Calculated properties

| Formula | Space group | Case | Functional | Remark | Result |
|---|---|---|---|---|---|
| (0001) surface of β-Si<sub>3</sub>N<sub>4</sub> bearing 6.0 NH<sub>2</sub> and 6.0 NH per square nanometer | - | band of the scissor of NH2 bonded to Hf and Si (the lower in wavenumber of 2 such; 2 modes per cell) at the reacting site after the step N-H* + Hf(OMe)4 → N-Hf(OMe)3* + MeOH, simulation cell of 1.5 nm² | rev-vdW-DF2 | not checked against measurements; the product may have lower forms | out-of-plane IR intensity per cell 30 km/mol |
| gas-phase ion-pair formation e⁻ + SnMe2(OH) → SnMe2⁺ + OH⁻ + e⁻ | - | - | B2GP-PLYP-D3(BJ)//ωB97X-D3(BJ) | not checked against measurements | thermodynamic threshold energy at 0 K 8.71 eV |
| Si(100)-(2×1), with one H on each dimer atom | - | band of the symmetric Al-C stretch of CH3 bonded to Al (mixed with the rock of CH3 bonded to Al; one mode per cell) at the reacting site after the step Si-H* + AlMe3 → Si-AlMe2* + CH4, 1.2 nm² cell | r2SCAN+rVV10 | not checked against measurements; this method's intensities are noisy on Si and Ge, and weak ones by twofold or more; the product may have lower forms | out-of-plane IR intensity per cell 13 km/mol |
| Cl/Si(001)-(2×1) with one subsurface P atom under the active site | - | reaction H2(g) + Cl* → H* + HCl(g) (exchange with a surface group; the two bonds swap partners) at a surface Si atom, surface supercell of 2.36 nm² | HSE06-D3(BJ)//r2SCAN+rVV10 | not checked against measurements; its electronic state is in doubt | E<sub>a</sub> from the adsorbed state 1.96 eV; relative energy of the transition state (zero = separated reactants) 1.91 eV; reverse barrier from the adsorbed products 1.35 eV |
| a-InGaZnO<sub>4</sub> cooled at a rate of 270 × 10¹² K/s | - | O vacancy (charge +1; the missing O was bonded to 1 In, 1 Ga and 2 Zn; nearest metals Ga at 1.9 Å, In at 2.2 Å, Zn at 2.4 Å, Zn at 2.6 Å and Ga at 3.4 Å) | LAK on r2SCAN geometries | not checked against measurements; a learned potential made the glass; this form is never the stable one in HSE06 | rms width of the whole ESR spectrum from In, Ga and H hyperfine coupling 91.0 mT; overall ESR hyperfine broadening from In, Ga and H nuclei (standard deviation σ, single dominant nucleus excluded) 30.5 mT; spin-density participation ratio normalised to a cell of about 170 atoms 0.040 |
| cubic BAs | F-43m | interstitial Ta | DD-RSH-CAM | a lower state may be missing; this method missed its lab check | lowest stable charge state -1 e |
| Ta_Al substitution at the (101)[010] STGB in θ-CuAl<sub>2</sub> | - | 4.34 at/nm² of solute | PBEsol + Landauer transport | the same calculation in r2SCAN missed its lab check on pure metals' clean boundaries; a lower structure of the clean boundary exists; may not be converged | increase in resistance-area product over the clean boundary 0.679 fΩ m²; areal resistance 1.32 fΩ m²; mean electron reflection probability 57.1 %; G/A (Landauer) 0.4338 ×10¹⁵ S/m² |
| isolated neutral Cl–Co diatomic system | - | unrestricted formalism, lowest electronic state obtained | scalar-relativistic r2SCAN | - | spin-squared expectation value ⟨S²⟩ at 0.5 Å 0.00; spin-squared expectation value ⟨S²⟩ at 0.6 Å 0.00; spin-squared expectation value ⟨S²⟩ at 0.7 Å 0.00; spin-squared expectation value ⟨S²⟩ at 0.8 Å 0.00; spin-squared expectation value ⟨S²⟩ at 0.9 Å 0.00; spin-squared expectation value ⟨S²⟩ at 1 Å 2.01 |
| exit-channel complex of the gas-phase Nb(CH<sub>3</sub>)<sub>3</sub>Cl<sub>2</sub> + Al(CH<sub>3</sub>)<sub>3</sub> → Nb(CH<sub>3</sub>)<sub>4</sub>Cl + Al(CH<sub>3</sub>)<sub>2</sub>Cl ligand exchange | - | 2S+1 = 1 | ωB97X-D3(BJ) | - | interatomic distance R(Nb-Cl) for the bond cleaved during the reaction 2.61 Å; Mayer bond order of the Nb–Cl bond broken in the reaction 0.56; interatomic distance R(Al-C) for the bond cleaved during the reaction 3.85 Å; Mayer bond order of the Al–C bond broken in the reaction 0.00; Nb–C distance (bond formed in the reaction) 2.14 Å; MBO(Nb–C) for the bond formed during the reaction 1.15 |
| alpha-aluminum oxide | R-3c | As<sub>Al</sub>, charge -1, spin 1/2, about C3 symmetry, nucleus: Al with 6 O at 1.79 to 1.99 Å, 3.94 Å from the atom with the most spin, mean of 3 alike | DD-PBE0 on HSE06 geometries | - | e²qQ/h of ²⁷Al -5.60 MHz; Voronoi atomic spin population ρ 0.001 electrons |
| wurtzite-structure GaN with 41.7% of its cation sites occupied by Gd | - | σ = 0, Ga<sub>28</sub>Gd<sub>20</sub>N<sub>48</sub> SQS (one configuration), homogeneous P reversal, wurtzite → h-BN-like → inverted wurtzite | r²SCAN | - | P<sub>s</sub> = ΔP/2 along the c axis 101.8 μC/cm2 |
| fragmentation of adsorbed CHCHCHC into CHCHC and CH adspecies on Si-terminated Mo<sub>3</sub>Si(110) | - | - | harmonic transition-state theory on RPBE//rev-vdW-DF2 | - | log10 of the forward rate coefficient in s⁻¹ at 200 °C -1.4; log10 of the forward rate coefficient in s⁻¹ at 300 °C 1.1; log10 of the forward rate coefficient in s⁻¹ at 400 °C 2.9; log10 of the reverse rate constant in s⁻¹ at 300 °C, per site at unit coverages 1.6 |
| (0001) face of 4H-SiC with one hydrogen atom bonded to every surface silicon atom | - | etch step (*C)3SiH + HF(g) → (*C)2SiHF + *CH (HF breaking the Si-C back bond), in-plane cell area of 0.98 nm² | r2SCAN+rVV10 | on the hexagonally stacked one of this polytype's two terraces | slab valence band maximum (VBM) including surface states, relative to vacuum, before reaction -6.13 eV; lowest unoccupied level of the slab relative to the vacuum level before reaction -3.29 eV; dipole change Δμ per cell along the outward surface normal (TS minus starting surface) -0.06 e Å |
| reaction ZnCl(OH)(g) → ZnCl(g) + OH(g) | - | - | B2GP-PLYP-D3(BJ)//ωB97X-D3(BJ) | not checked against measurements | dissociation energy at 0 K 4.11 eV |
| amorphous SiBCN containing 8 atomic percent hydrogen (modeled as Si<sub>28</sub>B<sub>24</sub>N<sub>54</sub>C<sub>8</sub>H<sub>10</sub>) | - | reaction B-N + H2O → B-OH + H-N of one molecule with one B-N bond, TS, one representative scissile bond (originally 1.43 Å), attacked B centre bound to 3 N, leaving-group N bound to 3 B at 111° and 123° to the scissile bond | r2SCAN+rVV10 | the glass is a bond-switching model; the attacked bond doesn't fully break | ν<sub>imag</sub> (rest of the glass frozen) 1253 cm^-1; interatomic distance from the attacked B center to the leaving-group N 1.58 Å; internuclear distance r between the attacked boron and the oxygen of the attacking molecule 1.60 Å; distance between the attacking molecule's oxygen and the transferring hydrogen 1.29 Å; distance between the leaving N and the transferred H 1.28 Å |
| Mo3Al | Pm-3n | antisite disorder, long-range order parameter 0.50, where 1 is ordered and 0 random, atoms at rest, averaged over directions | LDA + Kubo-Greenwood on PBEsol geometries | not checked against measurements | ρ<sub>res</sub> 105 μΩ-cm |
| bare TiN(100) slab | - | reaction Ru(tmm)(CO)3 → Ru(tmm)(CO)2* + CO* (Ru(tmm)(CO)3 = tricarbonyl(trimethylenemethane)ruthenium) at a full inhibitor layer of benzotriazole (bound by benzotriazole → C6H4N3* + ½ H2; 5.0 per nm²), less one molecule per cell,, 1.78 nm² surface unit cell, gas-phase pressure of 10 Pa | transition-state theory on rev-vdW-DF2//r2SCAN+rVV10 | not checked against measurements; a higher saddle may lie on the way; from a constrained structure, not a true saddle; the product can fall back, so it assumes a further step that takes 1 s; with estimated vibrations | log10 of the net rate per site in s⁻¹ at 150 °C, ignoring competing reactions -38.4; log10 of the net rate per site in s⁻¹ at 250 °C, ignoring competing reactions -31.8; log10 of the net rate per site in s⁻¹ at 350 °C, ignoring competing reactions -28.6 |
| reaction RuCl2(OH)(g) + e⁻ → RuCl(OH)⁻(g) + Cl(g) | - | - | r2SCAN-D4//ωB97X-D3(BJ) | not checked against measurements; a ground state's spin is unsure | thermodynamic threshold energy at 0 K 1.09 eV |
| free-standing (100) slab of polar orthorhombic (Pca21) ZrO<sub>2</sub> with 6 cation layers | - | polar axis along c, 4 H<sub>2</sub>O adsorbed on each surface per 26 Å² cell | r2SCAN+rVV10 | not checked against measurements | fraction of the bulk polar displacement present at the slab centre, along the bulk polar direction 99 %; magnitude of the in-plane relative cation–anion displacement in the middle of the slab 0.286 Å; magnitude of the cation off-centring relative to the anions, perpendicular to the surface, at the centre of the film 0.000 Å |
| hexagonal gallium(III) nitride | - | Re<sub>Ga</sub>, M<sub>tot</sub> = 1 μ_B at q = +1, M<sub>tot</sub> = 0 μ_B at q = 0 | HISS | such values missed their lab check | emission FWHM at 0 K for hole capture in charge state 0 0.40 eV |
| hexagonal Y (yttrium) | P6<sub>3</sub>/mmc | glide on (0001) with slip vector 1/3[2-1-10] | r²SCAN | not checked against measurements | unstable SFE with both in-plane and out-of-plane relaxation 198 mJ/m²; fractional slip displacement at the energy maximum, with lateral as well as normal relaxation 0.29 |
| dried a-SiO<sub>2</sub> with strained, exposed Si sites and 1.4 free OH/nm² | - | reaction Si2H6 → SiH2(SiH3)* + H* (opening one of the surface's Si-O bonds), 1.45 nm² surface unit cell, gas-phase pressure of 10 Pa | transition-state theory on ωB97M-V//r2SCAN+rVV10 | r2SCAN+rVV10 missed its lab check on sticking probabilities; a lower, reacted state exists; one patch of a glass that a learned potential made; the slab has a lower form | Arrhenius activation energy for reaction from the adsorbed state (250 °C) 0.44 eV; log10 k<sub>fwd</sub> (k<sub>fwd</sub> in s⁻¹, adsorbed reactant) at 250 °C 6.5; log10 of the reverse rate constant in s⁻¹ at 250 °C -3.1; log10 of the site-normalized forward reaction rate in s⁻¹ at 250 °C, treating the reaction as irreversible -0.2 |
| wurtzite Al<sub>0.67</sub>Sc<sub>0.33</sub>N with Ca on 12.5% of the cation sites and compensating vacancies on 4.17% of the N sites | - | zero pressure, one Al<sub>26</sub>Sc<sub>16</sub>Ca<sub>6</sub>N<sub>46</sub> SQS | r²SCAN | - | ε<sub>11</sub>^S (static, ⊥ c) 10.34; ε<sub>zz</sub> (static, z ∥ c) at constant strain 16.08 |
| splitting of chemisorbed SiHF<sub>2</sub> into adsorbed SiF<sub>2</sub> and a hydrogen adatom on Si-terminated WSi<sub>2</sub>(112) with the tetragonal structure | - | - | optB88-vdW//rev-vdW-DF2 | the same calculation in rev-vdW-DF2 missed its lab check | E<sub>a</sub> from the adsorbed reactant 0.68 eV |
| solution-phase reaction Cl<sub>2</sub> + Ga(OH)<sub>2</sub>(AsH<sub>2</sub>)(H<sub>2</sub>O) → AsH<sub>2</sub>Cl + GaCl(OH)<sub>2</sub>(H<sub>2</sub>O) (solvent: water) | - | 1 mol dm⁻³ in pure water, undissociated forms, no explicit solvent | LC-ωPBE-D3(BJ)/SMD//B3LYP-D4 | checked against only a few measurements | Gibbs free energy of reaction at 25 °C -280.0 kJ/mol |
| non-polar orthorhombic (Pbcn) Hf0.5Zr0.5O2 with Ce on 6.25% of the cation sites | - | clamped to the polar phase's (001) plane at -2% biaxial strain, in its own lowest orientation, one quasi-random Hf15Zr15Ce2O64 cell | GGA-PBEsol | not checked against measurements | total energy relative to the ferroelectric orthorhombic (Pca2_1) film 51.6 meV per formula unit |
| InAs (F-43m) with Be replacing 3.12% of the In atoms (5.6×10²⁰ cm⁻³) | - | ordered neutral dopants, r2SCAN+rVV10 lattice parameters of the pristine host, spin-orbit coupling neglected | HSE06 on r2SCAN geometries | this method missed its lab check | calculated ΔE<sub>g</sub> on doping (host-like band edges) 0.015 eV |
| gaseous Zr(CF3)Cl3 | - | name: trichloro(trifluoromethyl)zirconium | binary-encounter-Bethe (BEB) theory on Hartree-Fock orbitals with an ωB97M-V threshold | not checked against measurements; Hartree-Fock's electronic state may differ from DFT's | total cross section for ionization by electron impact at 12 eV 0.0541 Å²; total cross section for ionization by electron impact at 15 eV 0.759 Å²; total cross section for ionization by electron impact at 20 eV 3.99 Å²; total cross section for ionization by electron impact at 30 eV 9.12 Å²; total cross section for ionization by electron impact at 50 eV 14.0 Å²; total cross section for ionization by electron impact at 70 eV 15.5 Å² |
| hydroxylated monoclinic HfO2(-111), with 2.3 terminal OH and 2.3 bridging OH per nm² | - | Ru atom (in C5H5Ru; bonded to 5 C, and to 3 O and Hf of the surface) of the adsorbed product of the step O-H* + RuCp2 → O-Ru(C5H5)* + CpH, coverage 0.76 per nm² | HSE06 ΔSCF on r2SCAN+rVV10 geometries | not checked against measurements; the product may have lower forms; less sure for a transition metal in a compound | core-level Ru 3d5/2 binding-energy shift (relative to Ru bonded to 10 C in gaseous RuCp2) 0.27 eV |
| Ru | P63/mmc | in biaxial tension in (0001), equal strains in the plane, free along its normal | r²SCAN | - | perpendicular strain ε<sub>⊥</sub> at an in-plane biaxial strain of 12% -7.8 %; perpendicular strain ε<sub>⊥</sub> at an in-plane biaxial strain of 14% -9.5 %; perpendicular strain ε<sub>⊥</sub> at an in-plane biaxial strain of 16% -11.7 % |
| am-In<sub>2</sub>O<sub>3</sub> | - | 72 In atoms, defect-free, melt-quenched sample 4 | r²SCAN | such values missed their lab check, which had only other elements; a learned potential made the glass | mean absolute C_Q(¹¹⁵In) (all sites) 190 MHz; mean indium-115 quadrupolar coupling magnitude C_Q for the 30 atoms with 5 oxygen nearest neighbours 202 MHz; mean indium-115 quadrupolar coupling magnitude C_Q for the 40 atoms with 6 oxygen nearest neighbours 185 MHz |
| gas-phase electron-impact dissociative ionization e + CoH(CO)<sub>3</sub> → CoH(CO)<sub>2</sub>⁺ + CO + 2e | - | - | B2GP-PLYP-D3(BJ)//ωB97X-D3(BJ) | not checked against measurements; spin-contaminated | thermodynamic threshold energy at 0 K 10.19 eV |